Compound; Space group; Case; Functional; Remark; Result
a-Al2O3 with a surface OH coverage of 7.2 per nm²; -; 1,3-diisopropylimidazol-2-ylidene adsorbed, in-plane cell area 2.22 nm², pressure of the gas 10 Pa; transition-state theory on optB88-vdW//r2SCAN+rVV10; "not checked against measurements; one patch of a glass that a learned potential made; the slab has a lower form"; log10(θ) at adsorption-desorption equilibrium for the intact molecule, 250 °C, reactions ignored 0.0
wurtzite AlN with Mg on 16.7% of the cation sites and Ti on 16.7% of the cation sites; -; (0001) film at +2% biaxial strain, one quasi-random Al32Mg8Ti8N48 cell, single domain; DFT-LDA; the same calculation in r2SCAN+rVV10 missed its lab check; effective piezoelectric coefficient d33,f of a clamped film along the film normal 17.87 pm/V
CaZn2Al2; I4/mmm; r2SCAN structure; LAK; -; "(ρ₀λ)_a, constant mean free path 11.3 ×10⁻¹⁶ Ω m²; ρλ along the c axis at constant λ 12.6 ×10⁻¹⁶ Ω m²; ρ_0λ from the directionally averaged conductivity in the constant-mean-free-path approximation 11.7 ×10⁻¹⁶ Ω m²"
ZrC; Fm-3m; H trapped at a vacancy of Zr, H next to 5 Zr, host C displaced off the lattice sites; r²SCAN; -; "shortest H-Zr interatomic distance 2.18 Å; H–vacancy distance (vacancy on the nearest ideal C site) 0.28 Å; distance from H to the nearest Zr vacancy 2.6 Å"
initially bare Si(100), with buckled dimers (p(2×2)), then modified (added HF: 5.1 per nm²); -; recoil ejection of H from the surface, kick along the outward normal to the H atom, which has 1 H-Si bond to the surface and is outermost, 1.18 nm² cell at 0 K; r²SCAN; this method missed its lab check on differences between elements' cohesive energies; unrelaxed removal energy of neutral H (all atoms fixed) 3.51 eV
single Ir adatom on 3% biaxially tensile-strained Ta(110); -; -; transition-state theory on PBEsol with r2SCAN+rVV10's prefactor; not checked against measurements; "hopping rate per path in the easiest direction at 25 °C 0.0031 s⁻¹; hopping rate per path in the easiest direction at 100 °C 2.6 s⁻¹; hopping rate per path in the easiest direction at 250 °C 5700 s⁻¹; hopping rate per path in the easiest direction at 400 °C 400000 s⁻¹"
cod adlayer on Rh(111); -; 1.57 nm² cell, cod: 1,5-cyclooctadiene; r2SCAN+rVV10//rev-vdW-DF2; "not checked against measurements; a forced packing, past saturation; the slab's lower magnetic state isn't used"; "E_ads per adsorbate at 3.8 nm⁻² (average, negative = bound) -1.47 eV; E_ads per adsorbate at 4.5 nm⁻² (average, negative = bound) -0.43 eV"
the bcc W(110) / D513 Ni2Al3(11-20) junction; -; listed from the bottom up, matched at 9:2 surface cells, strained by up to 1.6%, each crystal's close-packed rows turned from the last one's by 12°; PBEsol+SOC + Landauer transport; "the same calculation in r2SCAN missed its lab check on sharp joins of pure metals; an idealized interface"; "specific resistance (resistance × area) 3.22 fΩ m²; mean reflection coefficient for electrons arriving from the bottom W layer 70.3 %; R̄ for electrons incident from the upper Ni2Al3 65.0 %; Landauer–Büttiker conductance per unit area 0.2098 ×10¹⁵ S/m²"
cristobalite-like germanium(IV) selenide; I-42d; As_Se; DD-RSH-CAM; this method missed its lab check; "most positive thermodynamically stable charge state 1 e; lower end of the stable charge-state range -1 e"
sublimation 1/2 Ti2(C6H12O2)2(dmae)4(s) → TiC14H32N2O4(g) (C6H12O2 has SMILES CC(C)([O-])C(C)(C)[O-]); -; molecular crystal, space group P-1, Z = 1 in the primitive cell; r2SCAN+rVV10//rev-vdW-DF2; the same calculation in rev-vdW-DF2 missed its lab check on differences between like compounds; "vibrationless sublimation energy Δ_subE at 0 K 124.7 kJ mol⁻¹; latent heat of sublimation at 298 K, estimated by subtracting 2RT from the static energy 119.7 kJ mol⁻¹"
Ti–O cleavage reaction Ti(OH)3–OSi(OH)3 + HF + H3O⁺ in water (titanium silicate cluster model); -; 1 M pre-complexed etchant, +3 explicit H2O, new metal-ligand bond forms first; r2SCAN-D4/SMD//B3LYP-D4; "this method missed its lab check; the metal has fewer neighbors than in many solids, so may react far more easily than its film; the metal may hold too few waters; ωB97M-V's barriers on metals are below measured ones; forms with a further bridge, which can be much lower, were left out"; "largest free energy barrier at 25 °C measured from the reactants or any preceding minimum 32.0 kJ mol⁻¹; lg(k/s⁻¹) per bond from Eyring theory at 25 °C and c(preassociated etchant) = 1 mol/L 7.2"
Hf(MeCp)2Me(OMe) adsorbed on bare RuO2(110); -; adsorbed without dissociation, 0.85/nm²; r2SCAN+rVV10; "this method missed its lab check; partly dissociated, with a bond stretched by over 18%; the slab's magnetism is unchecked; the slab's magnetism is probably much exaggerated; at best metastable, as a reacted form is lower in r2SCAN+rVV10; a bond of the surface opens"; binding energy to the surface (negative if bound) -2.77 eV
divanadium nitride; P-31m; -; r²SCAN; -; "average Bader atomic charge, V 0.89 e; average Bader atomic charge, N -1.79 e"
Al-substituted NiSi2(111) (Si-terminated, one Si → Al, site depth 3.0 Å); -; -; rev-vdW-DF2; this method missed its lab check on pure metals; "E_sub (Al replacing Si, solid Al and Si as references) -0.82 eV; segregation energy E_seg with respect to the same type of site at a depth of 4.6 Å (negative if this site is favoured) -0.03 eV"
wurtzite AlN with Hf on 18.8% of the cation sites and compensating vacancies on 6.25% of the cation sites; -; stress-free, one quasi-random Al36Hf9N48 cell; GGA-PBEsol; not checked against measurements; "a-axis lattice constant 3.227 Å; c 4.936 Å"
Ni2Al3; P-3m1; C trapped at a vacancy of Ni, C next to 4 Al; r²SCAN; -; "QTAIM atomic charge q(C) -2.64 e; carbon atomic volume V from Bader partitioning 19.7 Å^3"
gas-phase dissociative ionization e⁻ + TiCp(OMe)3 → Ti(OMe)3⁺ + Cp + 2 e⁻; -; -; ωB97M-V//ωB97X-D3(BJ); not checked against measurements; thermochemical onset at 0 K 9.60 eV
c-boron nitride; -; Sb_B, neutral defects at 1e20 cm⁻³; r2SCAN + T-matrix and Boltzmann transport; this method missed its lab check; "κ_L (300 K, defect mass perturbation only) 328 W/(m K); κ_lat at 300 K with the defect modeled as a pure force-constant perturbation 294 W/(m K)"
amorphous Si3N4 with 4.3 NH2 and 4.3 NH per nm²; -; "reaction C5HF6O2* + H2O → Hhfac + OH* at a full inhibitor layer of hexafluoroacetylacetone (enol) (bound by Hhfac + NH2* → C5HO2F6* + NH3; 1.7 per nm²), 1.16 nm² cell, gas at 10 Pa"; transition-state theory on rev-vdW-DF2//r2SCAN+rVV10; "r2SCAN+rVV10 missed its lab check on layers' densities and losses; its edge-sharing tetrahedra may be unusually reactive; one patch of a glass that a learned potential made; the slab has a lower form"; "base-10 logarithm of the per-site net rate in s⁻¹ at 150 °C, assuming no competing reactions -10.1; base-10 logarithm of the per-site net rate in s⁻¹ at 250 °C, assuming no competing reactions -8.2; base-10 logarithm of the per-site net rate in s⁻¹ at 350 °C, assuming no competing reactions -6.9; base-10 logarithm of the per-site net rate in s⁻¹ at 450 °C, assuming no competing reactions -5.9"
fluorinated wurtzite ZnO(10-10), with 11.9 F per nm²; -; "surface O atom (bonded to 2 Zn, and to Mo of the adsorbate; 1.7 Å below the adsorbate-free surface's top heavy atom) beside reacted MoO2Cl2 (split into ClMoO2 (on F, O and Zn) and Cl (on Zn)), surface coverage 0.75 nm⁻²"; r2SCAN ΔSCF on r2SCAN+rVV10 geometries; "its lab check passed, but had no case like this; the surface is metastable, as it has a lower form; other products may be lower"; "O 1s core-level binding energy (CLBE, from the surface's pre-adsorption vacuum level, aligned to one measured peak) 538.00 eV; O 1s binding energy shift relative to the substrate peak 0.82 eV; initial-state part of BE(O 1s) − BE(substrate O 1s) 0.75 eV; final-state contribution to the O 1s core-level shift relative to the substrate peak 0.07 eV"
RuSi; Pm-3m; randomly placed Si vacancies, 11.8 per 100 lattice sites, or 24% of the Si sites; GGA-PBEsol; -; "root mean square deviation (RMSD) of atomic positions from the lattice sites 0.15 Å; largest principal strain against the perfect crystal at equal volume (in any cell, uncertain by up to 2 points) 0.6 %"
the gas-phase dissociative electron attachment e⁻ + SnMeBr3 → SnBr3⁻ + CH3; -; -; ωB97M-V//ωB97X-D3(BJ); not checked against measurements; thermochemical onset at 0 K -1.22 eV
amorphous Ga-Zn-O with Ga:Zn = 5:1; -; "O atom (neighbours Ga at 1.87 Å (which has 4 O), Ga at 1.91 Å (4 O), Ga at 1.93 Å (4 O); 1.81 Å from the defect) at an O vacancy (charge +2; the missing O was bonded to 2 Ga and 2 Zn; nearest metals Ga at 2.2 Å, Ga at 2.4 Å, Zn at 2.5 Å, Zn at 2.7 Å and Ga at 3.0 Å)"; LAK on r2SCAN geometries; "such values missed their lab check; a learned potential made the glass; includes a lasting rearrangement of the glass"; "nuclear quadrupole coupling constant C_Q of ¹⁷O 3.82 MHz; asymmetry parameter of the nuclear quadrupole interaction 0.80"
low quartz (silicon dioxide); -; Al_Si–Cu_i, charge -1, spin 1/2, about C2 symmetry, nucleus: Cu with 2 O at 2.07 Å and 1 Si at 2.30 Å, part of the defect and with the most spin; DD-PBE0 on HSE06 geometries; "not checked against measurements; this charge is never the stable one"; copper-63 quadrupolar coupling constant -36.4 MHz